Calculated properties

a thermal average over PBEsol's bands (fitted to HSE06's, with spin-orbit coupling) predicts that defect chalcopyrite CdAl₂Te₄ has an electrons' conductivity mass on HSE06's bands of 0.226 mₑ. a thermal average over PBEsol's bands (fitted to HSE06's) predicts that PrScO3 (Pnma) has an electrons' conductivity mass on HSE06's bands of 1.704 mₑ.